{"compound": "monoclinic HfVS2Se2", "space_group": "Cm", "method": "r2SCAN+D3(BJ)", "DOS within ~0.2 eV of EF [states/eV per atom]": 0.289, "spin polarization ratio near the Fermi energy [%]": 67.63, "largest local spin magnetic moment μ_spin [Bohr magnetons]": 1.339}